First-principles data

compound, symmetry, system, theory, remark, result
Ga3B5N6P2, P3m1, -, rVV10, -, volume 13.8 Å³/atom
InAlO3, P63/mmc, constrained to the InGaO3 lattice, PBE0, -, theoretical band gap 3.96 eV
KCdMnF6, Imma, -, r²SCAN, -, net moment 0.00 μB/atom
OsSe2, Pa-3, -1.2% biaxial strain in the (001) plane, PBE, -, density of states within about 0.4 eV of the Fermi level 0.081 states/eV per atom
WMo4S10, Cm, +1% biaxial strain in the (100) plane, GFN1-xTB (tight binding), -, "hole mass (harmonic mean over directions) 0.893 m_e; energy relative to the unstrained cell 1.214 meV/atom; mean in-plane stress, positive in tension 1.100 GPa"
simple cubic barium bismuthate, -, -, rev-vdW-DF2, doubtful: it includes the strain energy of another functional's geometry, energy of formation -2.02 eV/atom
NaTiSSe, Pmm2, +3% isotropic strain within the (001) plane, r²SCAN, -, net moment 0.25 μB/atom
ordered NiP0.5As0.5, P-6m2, +1% isotropic strain within the (0001) plane, BLYP, -, "density of states within about 0.2 eV of the Fermi level 0.617 states/eV per atom; energy relative to the unstrained cell 1.541 meV/atom; mean in-plane stress, positive in tension 1.741 GPa"